With transition-state theory on r2SCAN+rVV10, we obtain for tricarbonyl(1,3-cyclohexadiene)ruthenium adsorbed on a full inhibitor layer of trimethoxy(propyl)silane (bound by Si(nPr)(OMe)3 + H* → SiC5H13O2* + CH4O; 2.8 per nm²) on a-SiO₂ with a surface OH coverage of 4.1 per nm² (surface cell area 1.45 nm², p = 10 Pa) (remark: not checked against measurements; one patch of a glass that a learned potential made; the slab has a lower form; with estimated vibrations) a log10(equilibrium coverage) of the molecularly adsorbed species at 250 °C, as a fraction of sites and with reactions neglected of -9.2.

Calculations on rock-salt AlN co-doped with 25 at.% Zn and 25 at.% Si (cation basis) (stress-free, Al₂₄Zn₁₂Si₁₂N₄₈ SQS supercell, one configuration) with r2SCAN+rVV10 yield an Al effective coordination number of 5.8, an average bond length l_av of Al of 2.024 Å, a Si effective coordination number of 5.5, an average bond length l_av of Si of 1.913 Å, a Zn effective coordination number of 5.8 and an average bond length l_av of Zn of 2.133 Å.

With r2SCAN+rVV10, we obtain for a 2-atom Ag cluster on Ru(0001), with a full layer of H in fcc hollows (unreacted with the surface) (remark: this method missed its lab check) an energy of the heaped or upright form less the flat-lying form of 0.98 eV.

With optB88-vdW//rev-vdW-DF2, we obtain for the reaction cyclo[CCCH2CH2CCCH2CH]* + O* → cyclo[CCCH2CHCCCHCH2]* + OH* on Rh(211) (remark: the same calculation in rev-vdW-DF2 missed its lab check) a reaction barrier referenced to the separately adsorbed reactants of 1.44 eV.

With PBEsol (partly with r2SCAN force constants) + T-matrix and Boltzmann transport, we obtain for P substituting for N (PN) in wurtzite GaN (neutral defects at 1e20 cm⁻³) (remark: the same calculation in r2SCAN missed its lab check) a defect contribution to the mean phonon scattering rate at 1 THz of 0.031 ns⁻¹, a defect contribution to the mean phonon scattering rate at 1.5 THz of 0.18 ns⁻¹, a defect contribution to the mean phonon scattering rate at 2 THz of 0.76 ns⁻¹, a defect contribution to the mean phonon scattering rate at 3 THz of 10 ns⁻¹, a defect contribution to the mean phonon scattering rate at 4 THz of 75 ns⁻¹ and a defect contribution to the mean phonon scattering rate at 6 THz of 40 ns⁻¹.

With HSE06, we obtain for an In vacancy (VIn) in ZB InP (charge -2, spin 1/2, about C3v symmetry, nucleus: P with 3 In at 2.56 Å, with the most spin) (remark: the isotropic part lacks core polarization) a ³¹P HFC A_xx (principal value of smallest magnitude) of 81.4 MHz, a ³¹P A-tensor principal component of second-largest magnitude of 81.4 MHz and a strongest principal phosphorus-31 hyperfine coupling of 794 MHz.

Calculations on Ba/Ta co-substituted ZrO₂ (monoclinic, P21/c) with cation fractions of 3.12% and 6.25%, respectively (stress-free, Zr₂₉Ta₂BaO₆₄ SQS supercell, one configuration) with PBEsol (remark: not checked against measurements) yield an average ion-clamped dielectric constant ε_∞ of 5.37.

Calculations on Co(CH₃N(CH₂)CH₂CH₂N(CH₃)CH₃) adsorbed at the Co/Si-terminated (100) face of CoSi with rev-vdW-DF2 (remark: this method missed its lab check) yield an energy of formation from Co(s), CH₄(g), NH₃(g) and H₂(g) of 4.57 eV.

With HSE06 (relaxed in HSE06), we obtain for interstitial H in amorphous Ga2O3 (180-atom sample no. 5) (remark: a learned potential made the glass; the activation energy is too high, to judge by measurements) an effective long-range hopping barrier with the deepest site as energy zero, charge +1 of 1.42 eV.

With a collision-limit estimate on ωB97M(2)//PBE0-D3(BJ), we obtain for the gas-phase reaction Rh(MeCp)(C4H6) → Rh(MeCp) + butadiene (C4H6: butadiene) (remark: not checked against measurements) a log10 of the upper-bound first-order rate constant (s⁻¹) in the high-pressure limit at 200 °C of -20.0, a log10 of the upper-bound first-order rate constant (s⁻¹) in the high-pressure limit at 300 °C of -12.9 and a log10 of the upper-bound first-order rate constant (s⁻¹) in the high-pressure limit at 400 °C of -7.9.

With ωB97M-V/SMD//B3LYP-D4, we obtain for the third saddle point on the path by which the H₂F₃⁻ anion cleaves the Si–N bond of the silicon nitride model compound Si(OH)₃-N(SiH₃)₂ in water (3 further explicit waters, etchant at 1 mol/L, associative path; at this point: Si-N breaks) a Si–N(leaving group) Wiberg bond index of 0.22, a charge of the central Si in Knizia's intrinsic atomic orbital scheme of 1.92 e and a q_IAO(leaving N) of -1.13 e.

Calculations on polar orthorhombic (Pca21) ZrO2 with Sc on 3.12% of the cation sites and Ta on 3.12% of the cation sites (stress-free, one quasi-random Zr30ScTaO64 cell) with HSE06 yield a direction-averaged clamped-strain static permittivity of 24.9, a static dielectric constant along the long a axis at fixed strain of 21.1, an ε_b at fixed strain (static) of 27.0 and a static dielectric constant parallel to the polarization axis c at constant strain of 26.7.